Computed values

- Ag3S3SeV (R3m): r2SCAN with spin–orbit coupling (remark: The undoped crystal's own electrons and holes change the coefficient by 10 μV/K or more up to 10¹⁸ per cm³ at 600 K and up to 10¹⁹ at 900 K, and the second set's often at heavier doping and lower temperature too. Those values hang on the gap, and on giving electrons and holes the same relaxation time. r2SCAN usually makes a gap too narrow. HSE06 gives these bands a gap of 1.67 eV) undoped electrical conductivity over relaxation time along the a axis at 600 K 0.0074 ×10¹⁸ per Ω m s, undoped electrical conductivity over relaxation time along the a axis at 900 K 0.19 ×10¹⁸ per Ω m s, σcc/τ at zero doping and T = 600 K 0.0067 ×10¹⁸ per Ω m s, σcc/τ at zero doping and T = 900 K 0.17 ×10¹⁸ per Ω m s
- As4GeSe8 (F-43m): r2SCAN with spin–orbit coupling (remark: The undoped crystal's own electrons and holes change the coefficient by 10 μV/K or more up to 10¹⁸ per cm³ at 600 K and up to 10¹⁹ at 900 K, and the second set's often at heavier doping and lower temperature too. Those values, of which some even have their sign reversed, hang on the gap, and on giving electrons and holes the same relaxation time. r2SCAN usually makes a gap too narrow. HSE06 gives these bands a gap of 0.85 eV) undoped electrical conductivity over relaxation time at 300 K 0.00013 ×10¹⁸ per Ω m s, undoped electrical conductivity over relaxation time at 600 K 0.072 ×10¹⁸ per Ω m s, undoped electrical conductivity over relaxation time at 900 K 0.72 ×10¹⁸ per Ω m s
- H5Li4Rh (I4/mmm): r2SCAN with spin–orbit coupling (remark: The undoped crystal's own electrons and holes change the coefficient by 10 μV/K or more up to 10²¹ per cm³ at 300 K, up to 10²¹ at 600 K and up to 10²¹ at 900 K, and the second set's often at heavier doping and lower temperature too. Those values, of which some even have their sign reversed, hang on the overlap, and on giving electrons and holes the same relaxation time. r2SCAN can close a real gap) undoped electrical conductivity over relaxation time along the a axis at 300 K 320 ×10¹⁸ per Ω m s, undoped electrical conductivity over relaxation time along the a axis at 600 K 320 ×10¹⁸ per Ω m s, undoped electrical conductivity over relaxation time along the a axis at 900 K 310 ×10¹⁸ per Ω m s, σcc/τ at zero doping and T = 300 K 480 ×10¹⁸ per Ω m s, σcc/τ at zero doping and T = 600 K 480 ×10¹⁸ per Ω m s, σcc/τ at zero doping and T = 900 K 480 ×10¹⁸ per Ω m s
- Se4Sn3Sr (Pm): r2SCAN with spin–orbit coupling (remark: The undoped crystal's own electrons and holes change the coefficient by 10 μV/K or more up to 10¹⁸ per cm³ at 900 K, and the second set's often at heavier doping and lower temperature too. Those values hang on the gap, and on giving electrons and holes the same relaxation time. r2SCAN usually makes a gap too narrow. HSE06 gives these bands a gap of 0.83 eV) undoped electrical conductivity over relaxation time at 600 K 0.0051 ×10¹⁸ per Ω m s, undoped electrical conductivity over relaxation time at 900 K 0.091 ×10¹⁸ per Ω m s
- CaCuScSe3 (P21/m): r2SCAN with spin–orbit coupling (remark: The undoped crystal's own electrons and holes change the coefficient by 10 μV/K or more up to 10¹⁸ per cm³ at 600 K and up to 10¹⁹ at 900 K, and the second set's often at heavier doping and lower temperature too. Those values, of which some even have their sign reversed, hang on the gap, and on giving electrons and holes the same relaxation time. r2SCAN usually makes a gap too narrow. HSE06 gives these bands a gap of 1.21 eV) ratio of electrical conductivity to relaxation time along the highest-conductivity axis at 300 K without doping 0.00011 ×10¹⁸ per Ω m s, ratio of electrical conductivity to relaxation time along the highest-conductivity axis at 600 K without doping 0.070 ×10¹⁸ per Ω m s, ratio of electrical conductivity to relaxation time along the highest-conductivity axis at 900 K without doping 0.71 ×10¹⁸ per Ω m s, electrical conductivity divided by relaxation time (undoped, second-best conducting axis, 300 K) 4.5e-05 ×10¹⁸ per Ω m s, electrical conductivity divided by relaxation time (undoped, second-best conducting axis, 600 K) 0.029 ×10¹⁸ per Ω m s, electrical conductivity divided by relaxation time (undoped, second-best conducting axis, 900 K) 0.29 ×10¹⁸ per Ω m s
- AuO3Sb (C2/m): r2SCAN with spin–orbit coupling (remark: The undoped crystal's own electrons and holes change the coefficient by 10 μV/K or more up to 10²⁰ per cm³ at 300 K, up to 10²⁰ at 600 K and up to 10²¹ at 900 K, and the second set's often at heavier doping and lower temperature too. Those values, of which some even have their sign reversed, hang on the overlap, and on giving electrons and holes the same relaxation time. r2SCAN can close a real gap. HSE06 gives these bands a gap of 0.44 eV) undoped conductivity-to-relaxation-time ratio in the third most conductive principal direction at 300 K 2.2 ×10¹⁸ per Ω m s, undoped conductivity-to-relaxation-time ratio in the third most conductive principal direction at 600 K 5.2 ×10¹⁸ per Ω m s, undoped conductivity-to-relaxation-time ratio in the third most conductive principal direction at 900 K 8.3 ×10¹⁸ per Ω m s
- Ba3ScTe5 (P63/mcm): r2SCAN with spin–orbit coupling (remark: The undoped crystal's own electrons and holes change the coefficient by 10 μV/K or more up to 10²⁰ per cm³ at 300 K, up to 10²¹ at 600 K and up to 10²¹ at 900 K, and the second set's often at heavier doping and lower temperature too. Those values, of which some even have their sign reversed, hang on the overlap, and on giving electrons and holes the same relaxation time. r2SCAN can close a real gap. HSE06 gives these bands no gap) undoped electrical conductivity over relaxation time at 300 K 140 ×10¹⁸ per Ω m s, undoped electrical conductivity over relaxation time at 600 K 140 ×10¹⁸ per Ω m s, undoped electrical conductivity over relaxation time at 900 K 140 ×10¹⁸ per Ω m s
- half-Heusler GeNiZr: HSE06 with spin–orbit coupling undoped electrical conductivity over relaxation time at 600 K 0.0055 ×10¹⁸ per Ω m s, undoped electrical conductivity over relaxation time at 900 K 0.14 ×10¹⁸ per Ω m s
- As3GeInZn (Cm): HSE06 with spin–orbit coupling ratio of electrical conductivity to relaxation time along the highest-conductivity axis at 300 K without doping 0.0079 ×10¹⁸ per Ω m s, ratio of electrical conductivity to relaxation time along the highest-conductivity axis at 600 K without doping 0.26 ×10¹⁸ per Ω m s, ratio of electrical conductivity to relaxation time along the highest-conductivity axis at 900 K without doping 1.3 ×10¹⁸ per Ω m s, electrical conductivity divided by relaxation time (undoped, second-best conducting axis, 300 K) 0.0047 ×10¹⁸ per Ω m s, electrical conductivity divided by relaxation time (undoped, second-best conducting axis, 600 K) 0.15 ×10¹⁸ per Ω m s, electrical conductivity divided by relaxation time (undoped, second-best conducting axis, 900 K) 0.64 ×10¹⁸ per Ω m s
- HgGeTe (P3m1): HSE06 with spin–orbit coupling undoped electrical conductivity over relaxation time along the a axis at 300 K 280 ×10¹⁸ per Ω m s, undoped electrical conductivity over relaxation time along the a axis at 600 K 280 ×10¹⁸ per Ω m s, undoped electrical conductivity over relaxation time along the a axis at 900 K 280 ×10¹⁸ per Ω m s, σcc/τ at zero doping and T = 300 K 370 ×10¹⁸ per Ω m s, σcc/τ at zero doping and T = 600 K 370 ×10¹⁸ per Ω m s, σcc/τ at zero doping and T = 900 K 370 ×10¹⁸ per Ω m s
- ordered AlSb0.5As0.5 (P-4m2): r2SCAN with spin–orbit coupling (remark: The undoped crystal's own electrons and holes change the coefficient by 10 μV/K or more up to 10¹⁸ per cm³ at 900 K, and the second set's often at heavier doping and lower temperature too. Those values hang on the gap, and on giving electrons and holes the same relaxation time. r2SCAN usually makes a gap too narrow. HSE06 gives these bands a gap of 1.14 eV) undoped electrical conductivity over relaxation time at 600 K 0.00036 ×10¹⁸ per Ω m s, undoped electrical conductivity over relaxation time at 900 K 0.014 ×10¹⁸ per Ω m s
- Ba3Ga2O6 (I4/mmm): r2SCAN with spin–orbit coupling undoped electrical conductivity over relaxation time at 900 K 0.0016 ×10¹⁸ per Ω m s
- Au3Rb3Sb2 (R-3m): r2SCAN with spin–orbit coupling (remark: The undoped crystal's own electrons and holes change the coefficient by 10 μV/K or more up to 10¹⁸ per cm³ at 900 K, and the second set's often at heavier doping and lower temperature too. Those values hang on the gap, and on giving electrons and holes the same relaxation time. r2SCAN usually makes a gap too narrow. HSE06 gives these bands a gap of 1.46 eV) undoped electrical conductivity over relaxation time along the a axis at 900 K 0.0082 ×10¹⁸ per Ω m s, σcc/τ at zero doping and T = 900 K 0.0041 ×10¹⁸ per Ω m s
- BaN2Ti (P4/nmm): HSE06 with spin–orbit coupling undoped electrical conductivity over relaxation time at 900 K 0.00041 ×10¹⁸ per Ω m s
- Cu2GeHgS3Se (Cm): r2SCAN with spin–orbit coupling (remark: The undoped crystal's own electrons and holes change the coefficient by 10 μV/K or more up to 10¹⁸ per cm³ at 300 K, up to 10¹⁹ at 600 K and up to 10²⁰ at 900 K, and the second set's often at heavier doping and lower temperature too. Those values, of which some even have their sign reversed, hang on the gap, and on giving electrons and holes the same relaxation time. r2SCAN usually makes a gap too narrow. HSE06 gives these bands a gap of 0.95 eV) undoped conductivity-to-relaxation-time ratio in the third most conductive principal direction at 300 K 0.020 ×10¹⁸ per Ω m s, undoped conductivity-to-relaxation-time ratio in the third most conductive principal direction at 600 K 0.45 ×10¹⁸ per Ω m s, undoped conductivity-to-relaxation-time ratio in the third most conductive principal direction at 900 K 1.6 ×10¹⁸ per Ω m s
- LuBi2O4I (P4/mmm): r2SCAN with spin–orbit coupling undoped electrical conductivity over relaxation time at 900 K 0.0018 ×10¹⁸ per Ω m s
- Sr2Ag2ZrS5 (C2/m): HSE06 with spin–orbit coupling undoped electrical conductivity over relaxation time at 600 K 6.5e-05 ×10¹⁸ per Ω m s, undoped electrical conductivity over relaxation time at 900 K 0.0049 ×10¹⁸ per Ω m s
- CdSb2 (I4122): HSE06 with spin–orbit coupling undoped electrical conductivity over relaxation time along the a axis at 300 K 0.00078 ×10¹⁸ per Ω m s, undoped electrical conductivity over relaxation time along the a axis at 600 K 0.095 ×10¹⁸ per Ω m s, undoped electrical conductivity over relaxation time along the a axis at 900 K 0.68 ×10¹⁸ per Ω m s, σcc/τ at zero doping and T = 300 K 0.0017 ×10¹⁸ per Ω m s, σcc/τ at zero doping and T = 600 K 0.19 ×10¹⁸ per Ω m s, σcc/τ at zero doping and T = 900 K 1.4 ×10¹⁸ per Ω m s
- HgCdSe2 (Pmn21): r2SCAN with spin–orbit coupling (remark: The undoped crystal's own electrons and holes change the coefficient by 10 μV/K or more up to 10¹⁸ per cm³ at 300 K, up to 10¹⁹ at 600 K and up to 10²⁰ at 900 K, and the second set's often at heavier doping and lower temperature too. Those values, of which some even have their sign reversed, hang on the gap, and on giving electrons and holes the same relaxation time. r2SCAN usually makes a gap too narrow. HSE06 gives these bands a gap of 0.56 eV) σcc/τ at zero doping and T = 300 K 0.093 ×10¹⁸ per Ω m s, σcc/τ at zero doping and T = 600 K 0.62 ×10¹⁸ per Ω m s, σcc/τ at zero doping and T = 900 K 1.5 ×10¹⁸ per Ω m s
- TiSb2 (I4/mcm): r2SCAN with spin–orbit coupling (remark: The undoped crystal's own electrons and holes change the coefficient by 10 μV/K or more up to 10²¹ per cm³ at 300 K, up to 10²¹ at 600 K and up to 10²¹ at 900 K, and the second set's often at heavier doping and lower temperature too. Those values, of which some even have their sign reversed, hang on the overlap, and on giving electrons and holes the same relaxation time. HSE06 gives these bands no gap) undoped electrical conductivity over relaxation time at 300 K 48 ×10¹⁸ per Ω m s, undoped electrical conductivity over relaxation time at 600 K 52 ×10¹⁸ per Ω m s, undoped electrical conductivity over relaxation time at 900 K 62 ×10¹⁸ per Ω m s
- Sr2PtO3 (Immm): r2SCAN with spin–orbit coupling (remark: The undoped crystal's own electrons and holes change the coefficient by 10 μV/K or more up to 10¹⁹ per cm³ at 600 K and up to 10²⁰ at 900 K, and the second set's often at heavier doping and lower temperature too. Those values, of which some even have their sign reversed, hang on the gap, and on giving electrons and holes the same relaxation time. r2SCAN usually makes a gap too narrow. HSE06 gives these bands a gap of 1.98 eV) undoped electrical conductivity over relaxation time along the a axis at 600 K 0.0051 ×10¹⁸ per Ω m s, undoped electrical conductivity over relaxation time along the a axis at 900 K 0.058 ×10¹⁸ per Ω m s, ratio of b-axis electrical conductivity to relaxation time at 600 K without doping 0.28 ×10¹⁸ per Ω m s, ratio of b-axis electrical conductivity to relaxation time at 900 K without doping 3.3 ×10¹⁸ per Ω m s, σcc/τ at zero doping and T = 600 K 0.00019 ×10¹⁸ per Ω m s, σcc/τ at zero doping and T = 900 K 0.0016 ×10¹⁸ per Ω m s
- In2S5Zn2 (P63mc): r2SCAN with spin–orbit coupling (remark: The undoped crystal's own electrons and holes change the coefficient by 10 μV/K or more up to 10¹⁹ per cm³ at 600 K and up to 10¹⁹ at 900 K, and the second set's often at heavier doping and lower temperature too. Those values, of which some even have their sign reversed, hang on the gap, and on giving electrons and holes the same relaxation time. r2SCAN usually makes a gap too narrow. HSE06 gives these bands a gap of 0.85 eV) undoped electrical conductivity over relaxation time along the a axis at 300 K 0.0013 ×10¹⁸ per Ω m s, undoped electrical conductivity over relaxation time along the a axis at 600 K 0.12 ×10¹⁸ per Ω m s, undoped electrical conductivity over relaxation time along the a axis at 900 K 0.66 ×10¹⁸ per Ω m s
- tetragonal platinum(II) sulfide: r2SCAN with spin–orbit coupling (remark: The undoped crystal's own electrons and holes change the coefficient by 10 μV/K or more up to 10¹⁸ per cm³ at 600 K and up to 10¹⁹ at 900 K, and the second set's often at heavier doping and lower temperature too. Those values, of which some even have their sign reversed, hang on the gap, and on giving electrons and holes the same relaxation time. r2SCAN usually makes a gap too narrow. HSE06 gives these bands a gap of 1.48 eV) undoped electrical conductivity over relaxation time along the a axis at 600 K 0.0094 ×10¹⁸ per Ω m s, undoped electrical conductivity over relaxation time along the a axis at 900 K 0.19 ×10¹⁸ per Ω m s, σcc/τ at zero doping and T = 600 K 0.0083 ×10¹⁸ per Ω m s, σcc/τ at zero doping and T = 900 K 0.19 ×10¹⁸ per Ω m s
- Hf2Pt4Sb4Zr (I-42m): r2SCAN with spin–orbit coupling (remark: The undoped crystal's own electrons and holes change the coefficient by 10 μV/K or more up to 10¹⁸ per cm³ at 900 K, and the second set's often at heavier doping and lower temperature too. Those values hang on the gap, and on giving electrons and holes the same relaxation time. HSE06 gives these bands a gap of 1.33 eV) undoped electrical conductivity over relaxation time at 600 K 0.00011 ×10¹⁸ per Ω m s, undoped electrical conductivity over relaxation time at 900 K 0.0091 ×10¹⁸ per Ω m s